Simulation summary

Q: What does WC give for A7 Sb (ε_[11-20] = -0.5%, uniaxial) (remark: doubtful)?
A: The density of states within about 0.2 eV of the Fermi energy is 0.088 states/eV per atom.

Q: What does DFT (LDA) give for Ta₂NbW₃ (space group #65)?
A: The density of states within about 0.2 eV of the Fermi energy is 0.718 states/eV per atom.

Q: What does PW91 give for ordered FeS₀.₂₅Te₀.₇₅ (space group #25)?
A: The density of states within about 0.2 eV of the Fermi energy is 0.713 states/eV per atom, the spin polarisation in the vicinity of the Fermi level is -11.36 % and the maximum spin magnetic moment on a single atom is 1.915 μ_B.

Q: What does DFT (LDA) give for GeSiCSn (space group #156) (ε_[11-20] = -0.8%, uniaxial)?
A: The density of states within about 0.2 eV of the Fermi energy is 0.043 states/eV per atom, the E_strained − E_unstrained is 0.719 meV per atom and the uniaxial stress (tension positive) is -1.553 GPa.